Simulation summary

We ran DFT-HSE06 on Bi4SiSe8 [F-43m] and found that its theoretical electronic band gap is 1.44 eV. When HgCd3S4 [#160] is calculated with TASK, the theoretical lowest direct band-gap energy E_dir is 1.606 eV. We ran SevenNet-l3i5 (machine-learned potential) on GaBa3O4F [#140] (remark: without LO-TO splitting) and found that its highest phonon wavenumber at q = 0 (without LO–TO splitting) is 602 cm^-1. When Rb3ClBr2 [P-3m1] is calculated with G0W0+BSE, the EB of the lowest-lying direct exciton is 0.978 eV, the lowest dipole-allowed exciton energy is 6.481 eV and the index of refraction n at a wavelength of 589 nm accounting for electron-hole attraction is 1.604.